Computed values

SCAN+rVV10 run on PtTeBr2 (P21/m) finished: hole eff. mass (directional harmonic avg.) = 1.794 m_0
DFT-PBEsol run on Pb4Cd2SeTe5 (P3m1) (remark: doubtful: the gap is so narrow that the bands may be crossed or inverted) finished: calculated band gap = 0.1 eV
PET-MAD-S 1.6 (machine-learned potential) run on LaTeF (C2/m) finished: atomic volume = 29 Å3/atom
r2SCAN+SOC run on AuCu2Zn (P4/mmm) finished: electronic density of states near the Fermi level (within about 0.2 eV) = 0.286 states/eV per atom, ⟨v_F⟩ = 9.354 10⁵ m/s